Computed values

O vacancy near the Al₂O₃/As-terminated In₀.₅Ga₀.₅As(001) interface, 5.2 Å into the amorphous Al2O3 from interface 1, the upper As-terminated (001) face of In0.5Ga0.5As against Al2O3, at a site bonded to 3 Al by HSE06 (remark: one site in one model; shallow levels aren't counted) -> thermodynamically stable charge state for E_F at the In₀.₅Ga₀.₅As valence band maximum 1 e, favored charge state under n-type-limit conditions, E_F = E_C of In₀.₅Ga₀.₅As 0.00 e